Pd3Pt2Cu (P4/mmm) / r²SCAN / magnetic moment at the Pt site: 0.29 μB / magnetic moment at the Cu site: 0.04 μB
manganese uranium oxide (MnUO$_4$) (Cmmm, No. 65) / r²SCAN+U / magnetic moment at the Mn site: 4.13 μB / magnetic moment at the U site: 0.19 μB [experimental value: MnUO4 (Imma): ordered moment 4.9 μB (for Mn, neutron diffraction)]
hafnium zirconium manganese antimonide (Hf$_4$ZrMnSb$_2$) (I4/mcm, No. 140) / r²SCAN / magnetic moment at the Hf site: -0.15 μB / magnetic moment at the Zr site: 0.15 μB / magnetic moment at the Mn site: 2.58 μB
RuV3S6 (P-1) / r²SCAN / magnetic moment at the Ru site: -0.07 μB
Rb3Zn2VF9 (P-3m1) / r²SCAN+U / magnetic moment at the V site: 2.29 μB
CaCuFeLaO$_6$ (Pc, No. 7) / r²SCAN+U / magnetic moment at the Cu site: -0.82 μB / magnetic moment at the Fe site: 3.22 μB
intermetallic SrYMg$_2$Ni$_8$ (R3m, No. 160) / r²SCAN / magnetic moment at the Y site: -0.06 μB
intermetallic La$_2$Rh$_3$Au$_4$ (Fmmm, No. 69) / r²SCAN / magnetic moment at the La site: -0.04 μB
thallium nickel indium fluoride (TlNiInF$_6$) (P312, No. 149) / r²SCAN+U / magnetic moment at the Ni site: 1.75 μB
rubidium magnesium plutonium selenide (Rb$_2$MgPu$_2$Se$_6$) (C2/m, No. 12) / r²SCAN+rVV10 / magnetic moment at the Pu site: 4.18 μB
magnesium plutonium iodide (MgPuI$_4$) (P2/m, No. 10) / r²SCAN+rVV10 / magnetic moment at the Pu site: 5.51 μB
strontium copper vanadium oxide (SrCuV$_2$O$_7$) (Pnma, No. 62) / r²SCAN+U / magnetic moment at the Cu site: 0.72 μB
ZrTaMn4 (R3m) / r²SCAN / magnetic moment at the Zr site: -0.42 μB / magnetic moment at the Ta site: -0.68 μB
B$_6$EuO$_{12}$Ra$_2$ (R$\bar{3}$, No. 148) / r²SCAN / magnetic moment at the Eu site: 6.74 μB
C$_{10}$H$_{12}$N$_2$NiO$_6$S$_2$ (P$\bar{1}$, No. 2) / r²SCAN+rVV10 / magnetic moment at the N site: 0.04 μB / magnetic moment at the Ni site: 1.67 μB
TiVC (P3m1) / r²SCAN / magnetic moment at the Ti site: 0.10 μB / magnetic moment at the V site: 0.29 μB